{"compound": "ScZrTiTaO₈", "space_group": "I-4", "method": "DFT (PBE)", "directionally averaged hole effective mass (harmonic mean) [m₀]": 1.768}
{"compound": "Na₃LiS₄", "space_group": "P-6m2", "method": "DFT (PBE)", "directionally averaged hole effective mass (harmonic mean) [m₀]": 0.849}
{"compound": "GaBAl₆N₈", "space_group": "F-43m", "method": "PBE+D3(BJ)", "directionally averaged hole effective mass (harmonic mean) [m₀]": 0.654}
{"compound": "In₄GaP₅", "space_group": "Imm2", "method": "PBEsol+D3(BJ)", "directionally averaged hole effective mass (harmonic mean) [m₀]": 0.137}
{"compound": "TlF-I", "system": "sheet, 1 layer", "method": "DFT (PBE)", "directionally averaged hole effective mass (harmonic mean) [m₀]": 1.061}
{"compound": "Si3Ge3N8", "space_group": "C2", "method": "DFT (PBEsol)", "remark": "doubtful", "directionally averaged hole effective mass (harmonic mean) [m₀]": 1.400}
{"compound": "SnPtS₂Se₂", "space_group": "P2/m", "method": "r²SCAN+D3(BJ)", "directionally averaged hole effective mass (harmonic mean) [m₀]": 0.535}
{"compound": "YScNb₂O₈", "space_group": "P2", "method": "r2SCAN meta-GGA", "directionally averaged hole effective mass (harmonic mean) [m₀]": 1.849}
{"compound": "Mg₃SnSi₂N₆", "space_group": "P31m", "method": "PBE+D3", "directionally averaged hole effective mass (harmonic mean) [m₀]": 1.372, "mixing enthalpy with respect to P3m1 MgSnN₂ and P3m1 MgSiN₂ [meV atom⁻¹]": -45.36}
{"compound": "W3MoSe3S3Te2", "space_group": "Pm", "method": "r²SCAN+D3(BJ)", "directionally averaged hole effective mass (harmonic mean) [m₀]": 0.900, "mixing enthalpy with respect to Pm W₃MoS₆Te₂ and Pm W₃MoSe₆Te₂ [meV atom⁻¹]": 14.51}
{"compound": "Zr2SSe3", "space_group": "Cm", "method": "rev-vdW-DF2", "directionally averaged hole effective mass (harmonic mean) [m₀]": 0.331}
{"compound": "cubic perovskite CsCdBr₃", "space_group": "Pm-3m", "method": "r2SCAN meta-GGA", "remark": "doubtful", "directionally averaged hole effective mass (harmonic mean) [m₀]": 1.297}
{"compound": "InGaS2", "space_group": "R3m", "method": "PBE+D3(BJ)", "directionally averaged hole effective mass (harmonic mean) [m₀]": 0.296, "Voigt–Reuss–Hill shear modulus [GPa]": 18.81, "Hill-averaged Young's modulus [GPa]": 47.20, "elastic stiffness constant C11 [GPa]": 89.95, "elastic stiffness constant C12 [GPa]": 25.77}
{"compound": "InGaSe2", "space_group": "P63mc", "system": "sheet, 2 layers", "method": "PBE+D3(BJ)", "directionally averaged hole effective mass (harmonic mean) [m₀]": 1.953}
{"compound": "Mg6SeSTe4", "space_group": "C2/m", "method": "DFT (PBEsol)", "directionally averaged hole effective mass (harmonic mean) [m₀]": 0.465, "Voigt–Reuss–Hill shear modulus [GPa]": 36.32, "Hill-averaged Young's modulus [GPa]": 89.38, "highest zone-center phonon frequency of the computed cell [1/cm]": 303.4, "Poisson's ratio (Voigt–Reuss–Hill average)": 0.230, "longitudinal wave velocity of the polycrystalline aggregate [km s⁻¹]": 4.780}
{"compound": "Mg2GeSnN4", "space_group": "Pc", "method": "DFT-LDA", "directionally averaged hole effective mass (harmonic mean) [m₀]": 0.489}
{"compound": "SiV₂MoO₁₀", "space_group": "P-4", "method": "LDA+U", "remark": "doubtful", "directionally averaged hole effective mass (harmonic mean) [m₀]": 3.114}
{"compound": "Sc₂In₂AlN₅", "space_group": "Imm2", "method": "DFT (PBE)", "remark": "doubtful", "directionally averaged hole effective mass (harmonic mean) [m₀]": 0.439}
{"compound": "Y₄Hf₃SnO₁₄", "space_group": "R-3m", "method": "DFT-LDA", "directionally averaged hole effective mass (harmonic mean) [m₀]": 1.094}
{"compound": "KScBr₄", "space_group": "Cmmm", "method": "DFT (PBE)", "directionally averaged hole effective mass (harmonic mean) [m₀]": 2.707}
{"compound": "SrCaPCl", "space_group": "P4/mmm", "method": "r2SCAN meta-GGA", "directionally averaged hole effective mass (harmonic mean) [m₀]": 0.238}
{"compound": "CeZrO₂S₂", "space_group": "R3m", "system": "sheet, 1 layer", "method": "DFT-LDA", "remark": "doubtful", "directionally averaged hole effective mass (harmonic mean) [m₀]": 0.664}
{"compound": "YLuSi₂O₇", "space_group": "C2", "method": "DFT (PBEsol)", "directionally averaged hole effective mass (harmonic mean) [m₀]": 2.569}
{"compound": "Al₆PSb₃As₂", "space_group": "Pm", "method": "r2SCAN meta-GGA", "directionally averaged hole effective mass (harmonic mean) [m₀]": 0.236, "mixing enthalpy with respect to Pm Al₆PAs₅ and Pm Al₆PSb₅ [meV atom⁻¹]": 28.83}